Computed values

gaseous InHEt, name: ethylhydridoindium | binary-encounter-Bethe (BEB) theory on Hartree-Fock orbitals with an ωB97M-V threshold (remark: not checked against measurements) | peak total electron-impact ionization cross section: 10.6 Å² | electron energy at the peak of the ionization cross section: 70 eV
gaseous c-C4H2F4, name: 3,3,4,4-tetrafluorocyclobutene | binary-encounter-Bethe (BEB) theory on Hartree-Fock orbitals with an ωB97M-V threshold | peak total electron-impact ionization cross section: 10.0 Å²
gaseous V(OH)2, name: dihydroxovanadium | binary-encounter-Bethe (BEB) theory on Hartree-Fock orbitals with an ωB97M-V threshold (remark: not checked against measurements; Hartree-Fock's electronic state may differ from DFT's) | peak total electron-impact ionization cross section: 7.21 Å² | electron energy at the peak of the ionization cross section: 94 eV
gaseous CuCl(NH3), name: amminechlorocopper | binary-encounter-Bethe (BEB) theory on Hartree-Fock orbitals with an ωB97M-V threshold (remark: not checked against measurements; its ionization threshold is unsure; Hartree-Fock's electronic state may differ from DFT's) | peak total electron-impact ionization cross section: 9.65 Å² | electron energy at the peak of the ionization cross section: 85 eV
gaseous InMe3(PMe3), name: trimethyl(trimethylphosphine)indium | binary-encounter-Bethe (BEB) theory on Hartree-Fock orbitals with an ωB97M-V threshold (remark: not checked against measurements) | peak total electron-impact ionization cross section: 25.9 Å² | electron energy at the peak of the ionization cross section: 72 eV
gaseous RhCp(CO)(NCMe), name: (acetonitrile)(carbonyl)(cyclopentadienyl)rhodium | binary-encounter-Bethe (BEB) theory on Hartree-Fock orbitals with an ωB97M-V threshold (remark: not checked against measurements; Hartree-Fock's electronic state may differ from DFT's) | peak total electron-impact ionization cross section: 25.8 Å² | electron energy at the peak of the ionization cross section: 78 eV
gaseous GaH(NH2), name: amidohydridogallium | binary-encounter-Bethe (BEB) theory on Hartree-Fock orbitals with an ωB97M-V threshold (remark: not checked against measurements) | peak total electron-impact ionization cross section: 6.20 Å² | electron energy at the peak of the ionization cross section: 72 eV
gaseous InMe(OiPr), name: isopropoxo(methyl)indium | binary-encounter-Bethe (BEB) theory on Hartree-Fock orbitals with an ωB97M-V threshold (remark: not checked against measurements) | peak total electron-impact ionization cross section: 16.6 Å² | electron energy at the peak of the ionization cross section: 78 eV
gaseous MoOClBr, name: bromochlorooxomolybdenum | binary-encounter-Bethe (BEB) theory on Hartree-Fock orbitals with an ωB97M-V threshold (remark: not checked against measurements; Hartree-Fock's electronic state may differ from DFT's) | peak total electron-impact ionization cross section: 11.8 Å² | electron energy at the peak of the ionization cross section: 74 eV
gaseous HfF(NH2), name: amidofluorohafnium | binary-encounter-Bethe (BEB) theory on Hartree-Fock orbitals with an ωB97M-V threshold (remark: not checked against measurements; Hartree-Fock's electronic state may differ from DFT's; the spin-orbit correction may lower a closed shell slightly too much) | peak total electron-impact ionization cross section: 8.26 Å² | electron energy at the peak of the ionization cross section: 70 eV
gaseous ZnMe(OAc), name: (acetato)(methyl)zinc | binary-encounter-Bethe (BEB) theory on Hartree-Fock orbitals with an ωB97M-V threshold (remark: not checked against measurements) | peak total electron-impact ionization cross section: 12.1 Å² | electron energy at the peak of the ionization cross section: 90 eV
gaseous GeH(OMe), name: hydrido(methoxo)germanium | binary-encounter-Bethe (BEB) theory on Hartree-Fock orbitals with an ωB97M-V threshold (remark: not checked against measurements) | peak total electron-impact ionization cross section: 8.16 Å² | electron energy at the peak of the ionization cross section: 70 eV
gaseous BeMe2, name: dimethylberyllium | binary-encounter-Bethe (BEB) theory on Hartree-Fock orbitals with an ωB97M-V threshold (remark: not checked against measurements) | peak total electron-impact ionization cross section: 8.08 Å² | electron energy at the peak of the ionization cross section: 69 eV
gaseous AlMe(OAc), name: (acetato)(methyl)aluminium | binary-encounter-Bethe (BEB) theory on Hartree-Fock orbitals with an ωB97M-V threshold (remark: not checked against measurements) | peak total electron-impact ionization cross section: 12.5 Å² | electron energy at the peak of the ionization cross section: 77 eV
gaseous MnCp, name: (cyclopentadienyl)manganese | binary-encounter-Bethe (BEB) theory on Hartree-Fock orbitals with an ωB97M-V threshold (remark: not checked against measurements; Hartree-Fock's electronic state may differ from DFT's) | peak total electron-impact ionization cross section: 14.4 Å² | electron energy at the peak of the ionization cross section: 70 eV
gaseous Se(OH)(OEt), name: ethoxo(hydroxo)selenium | binary-encounter-Bethe (BEB) theory on Hartree-Fock orbitals with an ωB97M-V threshold (remark: not checked against measurements) | peak total electron-impact ionization cross section: 12.1 Å² | electron energy at the peak of the ionization cross section: 80 eV
gaseous HfF4(NMe3), name: tetrafluoro(trimethylamine)hafnium | binary-encounter-Bethe (BEB) theory on Hartree-Fock orbitals with an ωB97M-V threshold (remark: not checked against measurements; Hartree-Fock's electronic state may differ from DFT's) | peak total electron-impact ionization cross section: 16.1 Å² | electron energy at the peak of the ionization cross section: 100 eV
gaseous GaCl3(NMe3), name: trichloro(trimethylamine)gallium | binary-encounter-Bethe (BEB) theory on Hartree-Fock orbitals with an ωB97M-V threshold (remark: not checked against measurements) | peak total electron-impact ionization cross section: 21.2 Å² | electron energy at the peak of the ionization cross section: 76 eV
gaseous SiHBrI, name: bromoiodosilyl radical | binary-encounter-Bethe (BEB) theory on Hartree-Fock orbitals with an ωB97M-V threshold (remark: not checked against measurements) | peak total electron-impact ionization cross section: 12.7 Å² | electron energy at the peak of the ionization cross section: 57 eV
gaseous SiF3(NEtMe), name: (ethylmethylamino)trifluorosilane | binary-encounter-Bethe (BEB) theory on Hartree-Fock orbitals with an ωB97M-V threshold (remark: not checked against measurements) | peak total electron-impact ionization cross section: 14.1 Å² | electron energy at the peak of the ionization cross section: 92 eV
gaseous BCpCl2, name: dichloro(cyclopentadienyl)borane | binary-encounter-Bethe (BEB) theory on Hartree-Fock orbitals with an ωB97M-V threshold (remark: not checked against measurements) | peak total electron-impact ionization cross section: 18.1 Å² | electron energy at the peak of the ionization cross section: 74 eV
gaseous AsOBr, name: bromooxoarsenic | binary-encounter-Bethe (BEB) theory on Hartree-Fock orbitals with an ωB97M-V threshold (remark: not checked against measurements) | peak total electron-impact ionization cross section: 8.36 Å² | electron energy at the peak of the ionization cross section: 70 eV
gaseous TaCl4(OCH2CF3), name: tetrachloro(2,2,2-trifluoroethoxo)tantalum | binary-encounter-Bethe (BEB) theory on Hartree-Fock orbitals with an ωB97M-V threshold (remark: not checked against measurements; Hartree-Fock's electronic state may differ from DFT's) | peak total electron-impact ionization cross section: 21.9 Å² | electron energy at the peak of the ionization cross section: 86 eV
gaseous GaF3(OMe2), name: (dimethyl ether)trifluorogallium | binary-encounter-Bethe (BEB) theory on Hartree-Fock orbitals with an ωB97M-V threshold (remark: not checked against measurements) | peak total electron-impact ionization cross section: 11.5 Å² | electron energy at the peak of the ionization cross section: 106 eV